Simulation summary

Zr2N2O (100) surface in I4/mmm, #139, 12.0 Å thick layer | r²SCAN | surface energy 1.13 J/m²
cubic niobium carbide, Fe on the Nb site, 1/27 substitution | r²SCAN | density of states within about 0.4 eV of the Fermi level 0.345 states/eV per atom | spin polarisation near the Fermi level -5.97 % | net spin moment of the cell 3.937 μB | largest spin moment on one atom 3.300 μB
Ga3RhY2, (10-10) surface slab, with a thickness of about 14 Å, orientation given in the ordered crystal's own axes | PBEsol | lattice constant a 5.447 Å | lattice constant b 8.512 Å | mean distance to the nearest neighbour 2.749 Å | height between the outermost atoms 12.78 Å
Ag5Sc4Mg (101) surface in P4/mmm, #123, 9.8 Å thick layer | LDA (remark: doubtful: it includes the strain energy of another functional's geometry) | surface energy 1.58 J/m²
BiLaNa2Te4 in P2/m, #10, Sr on the La site, 1/4 substitution | PBEsol | substitution energy 1.34 eV
GaFeHf4 in P4/mcc, #124, Sn on the Ga site, 1/4 substitution | TASK | density of states within about 0.4 eV of the Fermi level 0.810 states/eV per atom
copper bismuth oxide (Bi2CuO4) in I4/mmm, #139, (100) surface plane, 3.9 Å thick layer | HISS | theoretical band gap 0.00 eV [lab value: Bi2CuO4 (P4/ncc): band gap = 1.8 eV (p-type)]
SnAg4 (110) surface in I4/m, #87, 13.8 Å thick layer | HISS (remark: doubtful: it includes the strain energy of another functional's geometry) | surface energy 0.89 J/m²
Sr2NiGe in R3m, (11-20) surface, 6.3 Å film | HSEsol | theoretical band gap 0.00 eV
tetragonal SrTiO3 in I4/mcm, C substituting for O (4-fold site), 1 in 24 | r²SCAN | substitution energy 8.58 eV
Ru2YCP in C2/c, #15 | r2SCAN+SOC | density of states within about 0.4 eV of the Fermi level 0.345 states/eV per atom
CuFeSb in P4/nmm, (100) surface, 5.8 Å film | r²SCAN | theoretical band gap 0.00 eV
Ag3NO3Se in R3c, #161, Ge on the Se site, 1/4 substitution | r²SCAN (remark: doubtful) | net spin moment of the cell 2 μB | largest spin moment on one atom 0.500 μB
Ni2CoV3 (110) surface in P4/mmm, #123, 5.3 Å thick layer | PBEsol | work function 4.51 eV
GaCaLiN2 (010) surface in P2_1/c, #14, 6.9 Å thick layer | HSE06 | theoretical smallest direct gap 2.672 eV
GaNiZr4 in I422, #97 | OFR2 (remark: doubtful: it includes the strain energy of another functional's geometry) | energy of formation -0.38 eV per atom
Eu2OI2 in Ibam, #72, F on the O site, 1/6 substitution | PBEsol (remark: doubtful) | net spin moment of the cell 84.7 μB | largest spin moment on one atom 6.715 μB
Zn3Ni4Ge (100) surface in I4/mmm, #139, 9.6 Å thick layer | r²SCAN | mean distance to the nearest neighbour 2.424 Å | distance between the film's outermost nuclei 8.207 Å | shortest distance between two atoms 2.319 Å
Cd2HgZnS4 in P-4m2, neutral Zn-on-Hg antisite, 32-atom cell, from the pure elements | PBEsol | defect formation energy -1.23 eV
Cd3Zn3S4Se2 in C2, (100) surface, 18.1 Å film | r2SCAN+SOC (remark: doubtful: it includes the strain energy of another functional's geometry) | surface energy 0.41 J/m²
Al4GaIn3Sb8 in Pm, #6, neutral Sb vacancy (site 1 of 8), 32-site supercell, all Δμ = 0 relative to the elemental phases | r²SCAN | defect formation energy 2.46 eV
Hg4Cd3ZnTe8 in Cm, #8 | PET-OMAD-S (machine-learned potential) | transverse speed of sound in a polycrystal 1.379 km/s | elastic Debye temperature 143.2 K
In2ZnSc, (001) surface slab, approximately 7 Å in thickness, {0001}-oriented in the parent hexagonal frame, mercury in place of the outermost indium | r²SCAN | density of states within about 0.2 eV of the Fermi level 0.518 states/eV per atom
Mg4TeS3 in Cm, #8 | HSE06 | elastic Debye temperature 298.0 K
CuRh4Zr5 (110) surface in P4/mmm, #123, 4.6 Å thick layer | r2SCAN+SOC | work function 3.80 eV
NaMnBi in P4/nmm, neutral Bi vacancy, 24-atom cell | PBEsol+SOC (remark: doubtful) | net spin moment of the cell 0.342 μB | largest spin moment on one atom 3.728 μB | largest orbital moment on one atom, in size 0.111 μB
NiAuSn3 in P21/c, (100) surface, 13.1 Å film | HISS (remark: doubtful: it includes the strain energy of another functional's geometry) | surface energy 0.42 J/m²
EuRbS2 in R-3m, #166 | PBEsol+SOC | density of states within about 0.4 eV of the Fermi level 1.209 states/eV per atom | largest spin moment on one atom 6.157 μB | largest orbital moment on one atom, in size 0.853 μB
Ag2RhMg6 in P-3m1, #164, neutral Rh on the Ag site, 36-atom simulation cell | PBEsol+DMFT | largest lasting moment of a d shell in the paramagnet 0.049 μB | largest instantaneous moment of a d shell 0.933 μB
SnCd2GeAs4 in I-42m, #121 | PET-OMat-S (machine-learned potential) | energy of formation -0.07 eV per atom
D019 GaFe3, As on the Ga site, 1/6 substitution | PBEsol | density of states within about 0.4 eV of the Fermi level 0.791 states/eV per atom | spin polarisation near the Fermi level -6.81 % | net spin moment of the cell 38.08 μB | largest spin moment on one atom 2.190 μB
Pb3Se2Te in P-3m1, #164 | HSE06 | theoretical smallest direct gap 0.943 eV